Computed values

1. Ce$_2$AsON [P3m1]: DFT (r2SCAN) crystal density 6.91 g/cm3, energy above the lowest-energy combination of other phases -13 meV per atom, cohesive energy (E$_{coh}$) 5.95 eV per atom
2. Hf$_2$CoGa$_8$ [P4/mmm]: DFT (r2SCAN) crystal density 9.15 g/cm3, energy above the lowest-energy combination of other phases 11 meV per atom, cohesive energy (E$_{coh}$) 4.01 eV per atom, D(E$_F$) 0.36 per eV per atom
3. MoO(SeO$_3$)$_2$ [P1]: r2SCAN+rVV10 crystal density 4.31 g/cm3, cohesive energy (E$_{coh}$) 4.36 eV per atom
4. NiO [Fm-3m]: DFT (r2SCAN) crystal density 6.88 g/cm3, energy above the lowest-energy combination of other phases -98 meV per atom, cohesive energy (E$_{coh}$) 4.91 eV per atom [lab value: density 6.67 g/cm³ (bunsenite), cohesive energy 4.7237 eV per atom (cubic, 0 K)]